When the etch step (*Si)SiCl3 + Cl(g) → *Si• + SiCl4(g) (Cl• breaking the last Si-Si back bond; once the site has reacted with 2 Cl2; Ge in place of one of the site's Si neighbours) on Si(100)-(2×1), with one Cl on each dimer atom (1.18 nm² cell) is calculated with r2SCAN+rVV10 (remark: not checked against measurements; includes the strain of a crowded layer; without the halogen atom's spin-orbit coupling), the adsorption energy before reaction (negative if bound) is -0.35 eV, the reaction energy (from the separated reactants to the separated products) is -4.45 eV and the reaction energy (from the separated reactants to the adsorbed products, before desorption) is -4.77 eV. We ran ωB97M-V//r2SCAN+rVV10 with a CCSD(T) cluster correction on the etch step (*O)2SiF2 + HF(g) → (*O)SiF3 + *OH (HF breaking the Si-O back bond; once the site has reacted with 1 HF) on α-cristobalite SiO2(101) with 4.9 single silanols per nm² (1.63 nm² cell) (remark: not checked against measurements) and found that its adsorption energy before reaction (negative if bound) is -0.57 eV and its reaction energy (from the separated reactants to the product) is -0.20 eV.